Simulation summary

An O atom (bonded to 1 In, 1 Ga and 1 Zn; 2.69 Å from the defect) at interstitial H (charge +1; as a hydroxyl; nearest metals Ga at 2.5 Å, Zn at 2.6 Å, Zn at 2.7 Å, In at 2.7 Å and Zn at 3.1 Å) in amorphous InGaZnO<sub>4</sub> (a-InGaZnO<sub>4</sub>) was studied in HSE06 on r2SCAN geometries (remark: such values missed their lab check; a learned potential made the glass), where its oxygen-17 quadrupolar coupling C_Q equals 5.37 MHz.
Within r2SCAN, an O atom (bonded to 1 In and 2 Ga; 3.63 Å from the defect) at an O vacancy (charge +2; the missing O was bonded to 3 Ga; nearest metals Ga at 1.9 Å, Ga at 1.9 Å, Ga at 2.4 Å, Zn at 2.7 Å and Zn at 3.1 Å) in amorphous oxide with a metal composition of In:Ga:Zn = 1:3:2 (remark: such values missed their lab check; a learned potential made the glass) is found to have an oxygen-17 quadrupolar coupling C_Q of 4.23 MHz and a quadrupolar asymmetry parameter η<sub>Q</sub> of 0.73.
An O atom (bonded to 3 In and 1 Zn; 3.50 Å from the defect) at interstitial H (charge -1; as H on metal; nearest metals In at 1.8 Å, Zn at 1.8 Å, In at 2.8 Å, Zn at 2.8 Å and Zn at 3.0 Å) in amorphous oxide with a metal composition of In:Ga:Zn = 3:1:2 was studied in HSE06 on r2SCAN geometries (remark: such values missed their lab check; a learned potential made the glass; usually not the lowest form at this charge; includes a lasting rearrangement of the glass), where its oxygen-17 quadrupolar coupling C_Q equals 1.53 MHz.
An O atom (bonded to 1 In and 2 Ga at 1.83 to 2.23 Å) in amorphous In-Ga oxide (In:Ga = 1:1) (defect-free, quenched sample 2) was studied in r2SCAN with semicore states (remark: such values missed their lab check; a learned potential made the glass), where its oxygen-17 quadrupolar coupling C_Q equals 6.56 MHz.
Within LAK on r2SCAN geometries, an O atom (bonded to 2 In and 1 Zn; 3.42 Å from the defect) at interstitial H (charge +1; as a hydroxyl; nearest metals Zn at 2.4 Å, Zn at 2.5 Å, In at 2.5 Å, Zn at 2.5 Å and Ga at 2.6 Å) in amorphous oxide with a metal composition of In:Ga:Zn = 5:1:6 (remark: such values missed their lab check; a learned potential made the glass) is found to have an oxygen-17 quadrupolar coupling C_Q of 3.91 MHz.
An O atom (bonded to 2 In and 1 Ga; 3.21 Å from the defect) at interstitial H (charge -1; as a hydroxyl; nearest metals In at 2.6 Å, Ga at 2.6 Å, In at 2.6 Å, Ga at 2.9 Å and Ga at 3.3 Å) in amorphous oxide with a metal composition of In:Ga:Zn = 1:2:1 was studied in LAK on r2SCAN geometries (remark: such values missed their lab check; a learned potential made the glass; metals trap two of the electrons, and in HSE06 such forms are almost never as stable as charge +1; includes a lasting rearrangement of the glass), where its oxygen-17 quadrupolar coupling C_Q equals 4.59 MHz.
An O atom (bonded to 1 In, 1 Ga and 2 Zn at 1.89 to 2.20 Å) in amorphous In-Ga-Zn oxide (In:Ga:Zn = 4:2:3) (defect-free, quenched sample 1) was studied in r2SCAN (remark: such values missed their lab check; a learned potential made the glass), where its oxygen-17 quadrupolar coupling C_Q equals 3.03 MHz and its quadrupolar asymmetry parameter η<sub>Q</sub> equals 0.28.
An O atom (bonded to 2 In, 1 Ga and 1 Zn; 2.79 Å from the defect) at an O vacancy holding one H (charge -1; as H on metal; the missing O was bonded to 2 In and 1 Zn; nearest metals In at 1.6 Å, In at 2.1 Å, In at 2.2 Å, Zn at 2.6 Å and Zn at 3.1 Å) in amorphous oxide with a metal composition of In:Ga:Zn = 3:1:1 was studied in LAK on r2SCAN geometries (remark: such values missed their lab check; a learned potential made the glass; it may ionize in a larger cell; metals trap two of the electrons, and in HSE06 such forms are almost never as stable as charge +1), where its oxygen-17 quadrupolar coupling C_Q equals -2.06 MHz.